- Zn3STe2 in Cmc2_1, no. 36: SG4 electron band mass 0.11 mₑ